DFT results

VRu5 (space group Cmmm, #65)
functional: MACE-MPA-0 (machine-learned potential)
bulk modulus B0: 285 GPa

zinc-blende WN
functional: DFT (LDA)
remark: doubtful: it includes the strain energy of another functional's geometry
heat of formation: -0.13 eV/atom
experimental value: WN (δ, WC-type, P-6m2): formation enthalpy = -24.5 kJ/mol (298 K)

In5GaP4Sb2 (space group Pmm2, #25), -0.8% (010) biaxial strain
functional: DFT-HSE06
theoretical min. direct gap: 0.560 eV

C3H6MoN2O6 (space group P21/m, #11), at a pressure of 3 GPa
functional: DFT (LDA)
remark: doubtful
hole effective mass (harmonic mean over directions): 4.675 m_e